DFT results

According to MVS, the (110) face of Zr2Ni2In (Cmmm, no. 65) (15.0 Å slab) has an electronic density of states near the Fermi level (within about 0.2 eV) of 0.812 states/eV per atom.